{"compound": "CaPd2Sc2(100) surface", "space_group": "P4/mbm, No. 127", "system": "d_slab = 11.7 Å", "method": "HISS", "remark": "doubtful: it includes the strain energy of another functional's geometry", "E_surf [J/m2]": 1.12}
{"compound": "Ga2Se2Te", "space_group": "I41md", "method": "MS1", "calculated largest eigenvalue gap in the neighborhood of the Fermi level [eV]": 2.092, "calculated energy separation between the highest filled and lowest empty states [eV]": 2.092}
{"compound": "L12 Ni3Sn", "space_group": "Pm-3m", "system": "Ti substituting for Sn, 12.5% Ti", "method": "r²SCAN", "unit-cell parameter a [Å]": 3.674, "⟨d⟩ from the doped site to its 12 NNs [Å]": 2.550, "change in average atomic volume [%]": -1.157}
{"compound": "B2Ca3PdPt6", "space_group": "C2/m, No. 12", "system": "neutral Ca-site vacancy (20-fold site), pure-element reservoirs, 36-atom supercell", "method": "PET-MAD-S 1.6 (machine-learned potential)", "formation energy E_f [eV]": 2.91}
{"compound": "FePt3(0001) surface", "space_group": "P63/mmc, No. 194", "system": "d_slab = 8.9 Å", "method": "PBEsol+DMFT", "largest paramagnetic-state d-shell local moment at long times [μB]": 3.033, "largest instantaneous d-shell magnetic moment [μB]": 3.156}
{"compound": "AlBiO3", "system": "(001) film, approximately 10 Å thick, indexed in the ordered unit cell, with Ga on the outermost Bi sites", "method": "HISS+SOC", "calculated minimum direct energy gap [eV]": 4.114}
{"compound": "Mg2Pt3Sc2", "space_group": "R-3m, No. 166", "method": "r²SCAN", "unit-cell parameter a [Å]": 4.573, "cell parameter along the c axis [Å]": 21.48}
{"compound": "Hf3S2SeTe3", "space_group": "P31m, No. 157", "system": "sheet, 3-layer", "method": "r2SCAN+rVV10", "VBM depth below vacuum [eV]": 4.87}
{"compound": "In4P3As", "space_group": "P3m1", "system": "Si substituting for As (site 1 of 2), 1 in 6", "method": "HSE06", "calculated largest eigenvalue gap in the neighborhood of the Fermi level [eV]": 0.678, "calculated energy separation between the highest filled and lowest empty states [eV]": 0.000}
{"compound": "CaIrSn3(100) surface", "space_group": "I4mm, No. 107", "system": "d_slab = 7.1 Å", "method": "LDA", "remark": "doubtful: it includes the strain energy of another functional's geometry", "E_surf [J/m2]": 0.93}
{"compound": "Al2BGaP4(11-20) surface", "space_group": "P3m1, No. 156", "system": "d_slab = 7.4 Å", "method": "HSE06", "VBM depth below vacuum [eV]": 5.83}
{"compound": "AlAs4Ga7P4", "space_group": "R3m, No. 160", "system": "neutral Ga on the P site (site 4 of 4), pure-element reservoirs, 48-atom supercell", "method": "LDA", "remark": "doubtful: it includes the strain energy of another functional's geometry", "formation energy E_f [eV]": 2.23}